{"compound": "tetragonal TiCrIr6", "space_group": "#123", "system": "iridium-site ruthenium (Ru(Ir)) (site 2 of 2), 1 in 24", "method": "DFT (PBEsol)", "lattice parameter a [Å]": 5.381, "lattice parameter c [Å]": 3.795, "average distance from the dopant site to its 12 nearest neighbors [Å]": 2.676, "relative change in volume per atom [%]": -0.168}
{"compound": "hexagonal Ga2S3", "system": "gallium-site rhodium (Rh(Ga)) (site 2 of 2), 1 in 12", "method": "WC", "remark": "doubtful: it includes the strain energy of another functional's geometry", "energy of substitution [eV]": 1.50}